r2SCAN gives tetragonal La2MgGa3Al4 (P-4m2) an interband part of Im ε(ω) at a photon energy of 0.5 eV of 75, an interband part of Im ε(ω) at a photon energy of 0.75 eV of 49, an interband part of Im ε(ω) at a photon energy of 1 eV of 35, an interband part of Im ε(ω) at a photon energy of 1.25 eV of 31, an interband part of Im ε(ω) at a photon energy of 1.5 eV of 29 and an interband part of Im ε(ω) at a photon energy of 2 eV of 23.

r2SCAN predicts that tetragonal PdGa8 (I4/mmm) has an interband part of Im ε(ω) at a photon energy of 0.5 eV of 218, an interband part of Im ε(ω) at a photon energy of 0.75 eV of 112, an interband part of Im ε(ω) at a photon energy of 1 eV of 56, an interband part of Im ε(ω) at a photon energy of 1.25 eV of 40, an interband part of Im ε(ω) at a photon energy of 1.5 eV of 32 and an interband part of Im ε(ω) at a photon energy of 2 eV of 20.

r2SCAN predicts that Cr2Co3Zn (P4/mmm) has an interband part of Im ε(ω) at a photon energy of 0.5 eV of 62, an interband part of Im ε(ω) at a photon energy of 0.75 eV of 41, an interband part of Im ε(ω) at a photon energy of 1 eV of 28, an interband part of Im ε(ω) at a photon energy of 1.25 eV of 30, an interband part of Im ε(ω) at a photon energy of 1.5 eV of 29 and an interband part of Im ε(ω) at a photon energy of 2 eV of 36.

r2SCAN predicts that orthorhombic CaMg5Ni2 (Immm) has an interband part of Im ε(ω) at a photon energy of 0.5 eV of 94, an interband part of Im ε(ω) at a photon energy of 0.75 eV of 44, an interband part of Im ε(ω) at a photon energy of 1 eV of 28, an interband part of Im ε(ω) at a photon energy of 1.25 eV of 22, an interband part of Im ε(ω) at a photon energy of 1.5 eV of 16 and an interband part of Im ε(ω) at a photon energy of 2 eV of 18.

r2SCAN gives Y3Al11 (Immm) an interband part of Im ε(ω) at a photon energy of 3 eV of 19 and an interband part of Im ε(ω) at a photon energy of 5 eV of 5.5.

r2SCAN gives orthorhombic Hf5Sn2 (Cmcm) an interband part of Im ε(ω) at a photon energy of 0.5 eV of 53, an interband part of Im ε(ω) at a photon energy of 0.75 eV of 41, an interband part of Im ε(ω) at a photon energy of 1 eV of 32, an interband part of Im ε(ω) at a photon energy of 1.25 eV of 23, an interband part of Im ε(ω) at a photon energy of 1.5 eV of 22 and an interband part of Im ε(ω) at a photon energy of 2 eV of 20.

r2SCAN predicts that orthorhombic Sc2ZnAs (Amm2) has an interband part of Im ε(ω) at a photon energy of 3 eV of 13 and an interband part of Im ε(ω) at a photon energy of 5 eV of 13.

r2SCAN predicts that BaGeF (R-3m) has an interband part of Im ε(ω) at a photon energy of 3 eV of 13 and an interband part of Im ε(ω) at a photon energy of 5 eV of 3.8.